Simulation summary

Crystal	Symmetry	Method	Absorption of a small sphere in water (400 to 700 nm) [μm²/μm³]	Absorption of a small sphere in water (700 to 1350 nm) [μm²/μm³]
NPdTi2	Cmcm, No. 63	DFT (r2SCAN)	14	4.4